SiO2 on Si0.5Ge0.5(001) strained to Si, interstitial H (charge +1; 0.4 Å into the amorphous SiO2 from the interface; nearest its centre are H at 0.0 Å, Si at 1.5 Å and O at 2.4 Å) in a stack
functional: PBEsol on HSE06 geometries
remark: atoms' shifts narrowly missed their lab check; one small model of the interface; the alloy is an ordered stand-in; includes a wider rearrangement of the stack
defect-induced initial-state ΔEB(Si 2p) for one atom at a distance of 3.0 Å from the defect center: 0.87 eV
defect-induced initial-state ΔEB(Si 2p) for one atom at a distance of 3.1 Å from the defect center: 1.35 eV
defect-induced initial-state ΔEB(O 1s) for one atom at a distance of 3.1 Å from the defect center: 0.28 eV
mean initial-state Si 2p core-electron binding energy shift (ΔCEBE) induced by the defect on 2 atoms lying 3.2 Å from its centre: 0.33 eV
defect-induced initial-state ΔEB(Si 2p) for one atom at a distance of 3.4 Å from the defect center: 0.33 eV
defect-induced initial-state ΔEB(O 1s) for one atom at a distance of 3.4 Å from the defect center: 0.26 eV

HfSiO4/Si(001) interface, Si dangling bond (backed by two Si and one O) (charge 0; spin moment 1 μB; 0.6 Å into the Si from the interface; nearest its centre are Si at 0.0 Å, O at 1.7 Å and Si at 2.3 Å) in a stack
functional: PBEsol on HSE06 geometries
remark: atoms' shifts narrowly missed their lab check; one small model of the interface
defect-induced initial-state ΔEB(Si 2p) for one atom at a distance of 3.7 Å from the defect center: 0.03 eV
defect-induced initial-state ΔEB(O 1s) for one atom at a distance of 3.8 Å from the defect center: -0.03 eV
mean initial-state Si 2p core-electron binding energy shift (ΔCEBE) induced by the defect on 3 atoms lying 3.8 Å from its centre: -0.01 eV
defect-induced initial-state ΔEB(Si 2p) for one atom at a distance of 3.9 Å from the defect center: -0.02 eV
defect-induced initial-state ΔEB(O 1s) for one atom at a distance of 3.9 Å from the defect center: -0.05 eV
defect-induced initial-state ΔEB(Si 2p) for one atom at a distance of 4.1 Å from the defect center: -0.06 eV

Al2O3/Si(001) interface, Si dangling bond (backed by two Si and one O) with P in place of the Si (charge -1; spin moment 1 μB; 0.8 Å into the Si from the interface; nearest its centre are P at 0.0 Å, Si at 2.2 Å and Si at 2.2 Å) in a stack
functional: PBEsol on HSE06 geometries
remark: atoms' shifts narrowly missed their lab check; one small model of the interface; includes a wider rearrangement of the stack
initial-state Si 2p core-level shift (CLS) in binding energy due to the defect for a single atom at 2.2 Å from its centre (lower in value of 2 inequivalent sites there): 0.22 eV
initial-state contribution to the defect-induced Si 2p binding-energy shift ΔEB of an individual atom 2.2 Å from the defect center (algebraically higher of 2 distinct shifts at that distance): 0.28 eV
defect-induced initial-state ΔEB(O 1s) for one atom at a distance of 3.0 Å from the defect center: -1.17 eV
defect-induced initial-state ΔEB(O 1s) for one atom at a distance of 3.2 Å from the defect center: 0.10 eV
defect-induced initial-state ΔEB(Al 2p) for one atom at a distance of 3.2 Å from the defect center: -0.25 eV
mean initial-state Si 2p core-electron binding energy shift (ΔCEBE) induced by the defect on 2 atoms lying 3.3 Å from its centre: -0.14 eV

SiO2 (nitrided) on SiC (4H polytype, (11-20) plane), interstitial H (charge +1; 4.8 Å into the 4H-SiC from the interface; nearest its centre are H at 0.0 Å, C at 1.1 Å and Si at 1.8 Å) in a stack
functional: PBEsol on HSE06 geometries
remark: atoms' shifts narrowly missed their lab check; one small model of the interface
defect-induced initial-state ΔEB(Si 2p) for one atom at a distance of 2.5 Å from the defect center: 0.48 eV
defect-induced initial-state ΔEB(Si 2p) for one atom at a distance of 2.7 Å from the defect center: 0.41 eV
defect-induced initial-state ΔEB(Si 2p) for one atom at a distance of 2.8 Å from the defect center: 0.41 eV
defect-induced initial-state ΔEB(C 1s) for one atom at a distance of 2.8 Å from the defect center: 0.45 eV
defect-induced initial-state ΔEB(C 1s) for one atom at a distance of 2.9 Å from the defect center: 0.45 eV
defect-induced initial-state ΔEB(Si 2p) for one atom at a distance of 3.0 Å from the defect center: 1.03 eV

atomistic model 2 of the all-amorphous SiO2-on-InGaZnO4 stack, O vacancy with added N (charge -1; 1.7 Å into the amorphous SiO2 from the interface; nearest its centre are N at 0.0 Å, Si at 1.7 Å and Si at 1.7 Å) in a stack
functional: PBEsol on HSE06 geometries
remark: atoms' shifts narrowly missed their lab check; one small model of the interface
initial-state Si 2p core-level shift (CLS) in binding energy due to the defect for a single atom at 1.7 Å from its centre (lower in value of 2 inequivalent sites there): -0.84 eV
initial-state contribution to the defect-induced Si 2p binding-energy shift ΔEB of an individual atom 1.7 Å from the defect center (algebraically higher of 2 distinct shifts at that distance): -0.13 eV
defect-induced initial-state ΔEB(In 3d) for one atom at a distance of 2.1 Å from the defect center: -0.26 eV
defect-induced initial-state ΔEB(O 1s) for one atom at a distance of 2.5 Å from the defect center: -0.75 eV
defect-induced O 1s core-level binding energy shift (initial-state approximation, single atom at 2.7 Å from the defect centre, 3rd highest in value of 3 groups there): -0.56 eV
initial-state O 1s BE shift due to the defect for the atom with the 2nd highest of 3 distinct values 2.7 Å from its center: -0.18 eV

amorphous HfO2 on amorphous SiO2, O vacancy with added H (charge +1; at the interface; nearest its centre are H at 0.0 Å, Si at 1.5 Å and Hf at 2.3 Å) in a stack
functional: PBEsol on HSE06 geometries
remark: atoms' shifts narrowly missed their lab check; one small model of the interface
defect-induced initial-state ΔEB(Si 2p) for one atom at a distance of 1.5 Å from the defect center: 0.69 eV
defect-induced initial-state ΔEB(Hf 4f) for one atom at a distance of 2.3 Å from the defect center: 0.45 eV
defect-induced initial-state ΔEB(O 1s) for one atom at a distance of 2.4 Å from the defect center: 0.51 eV
defect-induced initial-state ΔEB(O 1s) for one atom at a distance of 2.5 Å from the defect center: 0.54 eV
initial-state O 1s core-level shift (CLS) in binding energy due to the defect for a single atom at 2.6 Å from its centre (lower in value of 2 inequivalent sites there): 0.56 eV
initial-state contribution to the defect-induced O 1s binding-energy shift ΔEB of an individual atom 2.6 Å from the defect center (algebraically higher of 2 distinct shifts at that distance): 0.66 eV

Si3N4/Si(111) interface, N vacancy (charge +1; 1.2 Å into the amorphous Si3N4 from the interface; nearest its centre are Si at 1.6 Å, Si at 1.7 Å and N at 2.6 Å) in a stack
functional: PBEsol on HSE06 geometries
remark: atoms' shifts narrowly missed their lab check; one small model of the interface; atoms move off their sites
defect-induced initial-state ΔEB(Si 2p) for one atom at a distance of 1.6 Å from the defect center: 0.03 eV
defect-induced initial-state ΔEB(Si 2p) for one atom at a distance of 1.7 Å from the defect center: 0.37 eV
defect-induced initial-state ΔEB(N 1s) for one atom at a distance of 2.6 Å from the defect center: 0.67 eV
defect-induced initial-state ΔEB(Si 2p) for one atom at a distance of 2.9 Å from the defect center: 0.38 eV
initial-state N 1s core-level shift (CLS) in binding energy due to the defect for a single atom at 3.0 Å from its centre (lower in value of 2 inequivalent sites there): 0.16 eV
initial-state contribution to the defect-induced N 1s binding-energy shift ΔEB of an individual atom 3.0 Å from the defect center (algebraically higher of 2 distinct shifts at that distance): 0.33 eV

pseudomorphic Si0.5Ge0.5/Si(001), Ge vacancy (charge -1; spin moment 1 μB; 2.1 Å into the Si0.5Ge0.5 from the interface; nearest its centre are Si at 1.9 Å, Si at 1.9 Å and Ge at 2.1 Å) in a stack
functional: PBEsol on HSE06 geometries
remark: atoms' shifts narrowly missed their lab check; one small model of the interface
initial-state Si 2p core-level shift (CLS) in binding energy due to the defect for a single atom at 1.9 Å from its centre (lower in value of 2 inequivalent sites there): 0.21 eV
initial-state contribution to the defect-induced Si 2p binding-energy shift ΔEB of an individual atom 1.9 Å from the defect center (algebraically higher of 2 distinct shifts at that distance): 0.27 eV
mean initial-state Ge 2p core-electron binding energy shift (ΔCEBE) induced by the defect on 2 atoms lying 2.1 Å from its centre: -0.53 eV
defect-induced initial-state ΔEB(Si 2p) for one atom at a distance of 3.5 Å from the defect center: 0.13 eV
defect-induced initial-state ΔEB(Ge 2p) for one atom at a distance of 3.5 Å from the defect center: -0.09 eV
defect-induced initial-state ΔEB(Si 2p) for one atom at a distance of 3.7 Å from the defect center: -0.13 eV

SiO2/Si(001) (model 2), interstitial H (charge +1; 0.3 Å into the Si from the interface; nearest its centre are H at 0.0 Å, Si at 1.7 Å and Si at 1.7 Å) in a stack
functional: PBEsol on HSE06 geometries
remark: atoms' shifts narrowly missed their lab check; one small model of the interface
initial-state Si 2p core-level shift (CLS) in binding energy due to the defect for a single atom at 3.2 Å from its centre (lower in value of 2 inequivalent sites there): 0.28 eV
initial-state contribution to the defect-induced Si 2p binding-energy shift ΔEB of an individual atom 3.2 Å from the defect center (algebraically higher of 2 distinct shifts at that distance): 0.51 eV
defect-induced initial-state ΔEB(Si 2p) for one atom at a distance of 3.4 Å from the defect center: 0.50 eV
defect-induced initial-state ΔEB(Si 2p) for one atom at a distance of 3.6 Å from the defect center: 0.45 eV
defect-induced initial-state ΔEB(O 1s) for one atom at a distance of 3.6 Å from the defect center: 0.55 eV
mean initial-state Si 2p core-electron binding energy shift (ΔCEBE) induced by the defect on 2 atoms lying 3.8 Å from its centre: 0.39 eV

Hf0.5Zr0.5O2/SiO2 gate stack on Si(001), Si dangling bond (backed by two Si and one O) (charge +1; 1.0 Å into the Si from the Si/SiO2 interface at the channel's lower face; nearest its centre are Si at 0.0 Å, O at 1.6 Å and Si at 2.3 Å) in a stack
functional: PBEsol on HSE06 geometries
remark: atoms' shifts narrowly missed their lab check; one small model of the interface
defect-induced initial-state ΔEB(Si 2p) for one atom at a distance of 0.0 Å from the defect center: 1.33 eV
defect-induced initial-state ΔEB(O 1s) for one atom at a distance of 1.6 Å from the defect center: 0.94 eV
mean initial-state Si 2p core-electron binding energy shift (ΔCEBE) induced by the defect on 2 atoms lying 2.3 Å from its centre: 0.62 eV
defect-induced initial-state ΔEB(Si 2p) for one atom at a distance of 3.0 Å from the defect center: 0.42 eV
defect-induced initial-state ΔEB(Si 2p) for one atom at a distance of 3.2 Å from the defect center: 0.49 eV
defect-induced initial-state ΔEB(Si 2p) for one atom at a distance of 3.4 Å from the defect center: 0.39 eV